DFT results

According to DFT (LDA), CdZrO<sub>2</sub>Br<sub>2</sub> [P4mm] (at 4 GPa) has a harmonic mean of the directional hole effective masses of 1.547 mₑ. At the HSEsol level, rock-salt BaS [Fm-3m] shows a calculated lowest direct bandgap of 3.142 eV. Measurements on BaS (Fm-3m) find a smallest direct gap of 3.94 eV (NaCl structure, 2 K, at X). According to DFT-PBE, Ta<sub>3</sub>WMo<sub>2</sub> [Amm2] has a D(E) averaged from about 0.2 eV below to about 0.2 eV above E<sub>F</sub> of 0.690 states/eV per atom. According to DFT-PBE, theta-alumina (-1% biaxial strain in the (001) plane) has a longest O–neighbour distance in the first coordination sphere of 2.006 Å and a strain along the (001) plane normal of 0.525 %. According to DFT-HSE06, trigonal Sb<sub>4</sub>GeTe<sub>7</sub> has a calculated electronic band gap of 0.50 eV. When Sb4GeTe7 (amorphous) is measured, the optical gap is 0.5 eV (film, optical transmission). At the GFN1-xTB (tight binding) level, ordered Sn<sub>0.5</sub>Ge<sub>0.25</sub>Si<sub>0.25</sub> [P-4m2] (-0.5% uniaxial strain along [110]) shows an E<sub>strained</sub> − E<sub>unstrained</sub> of 0.087 meV/atom and a σ<sub>uniaxial</sub> (tensile > 0) of -0.216 GPa. According to DFT (LDA), In<sub>3</sub>PAs<sub>2</sub> [Imm2] (remark: doubtful) has an arithmetic mean of the Voigt and Reuss shear moduli of 27.32 GPa, a modulus of elasticity (Hill average) of 71.66 GPa, a Voigt-Reuss-Hill Poisson ratio ν<sub>VRH</sub> of 0.311, a Vickers hardness (empirical model) of 4.126 GPa, a v<sub>L</sub> (polycrystal) of 4.269 km s⁻¹ and a S-wave velocity of the polycrystalline material of 2.235 km s⁻¹. According to DFT (LDA), Mo<sub>4</sub>IrPt<sub>3</sub> [Pmm2] has a cell length a of 2.707 Å, a b lattice parameter of 4.406 Å, a unit-cell parameter c of 9.695 Å, a D<sub>calc</sub> of 16.67 g/cc, an average nearest-neighbor distance ⟨d<sub>NN</sub>⟩ of 2.705 Å and a minimum first-shell distance around Mo of 2.701 Å. According to PET-MAD-S 1.6+D3(BJ) (machine-learned potential), BeGeS3 [R3m] (-0.8% biaxial strain in the (0001) plane) has an E<sub>strained</sub> − E<sub>unstrained</sub> of 1.922 meV/atom and a mean in-plane stress σ<sub>∥</sub> (positive = tensile) of -2.050 GPa. According to DFT-PBE, InGa4As5 [R3m] (on the lattice of InGa4Sb5) has an average nearest-neighbor distance ⟨d<sub>NN</sub>⟩ of 2.691 Å and an average nearest-neighbor distance at the 4-coordinate As site of 2.730 Å. At the DFT-r2SCAN level, NbRuCoAl [P4mm] (-2.4% biaxial strain in the (001) plane) (remark: without LO-TO splitting) shows an ω<sub>max</sub>(Γ) of 373 cm-1. At the DFT-PBE level, GePb3 [P-4m2] shows a cell length a of 4.740 Å, a D<sub>calc</sub> of 7.476 g/cc and an average nearest-neighbor distance ⟨d<sub>NN</sub>⟩ of 2.881 Å.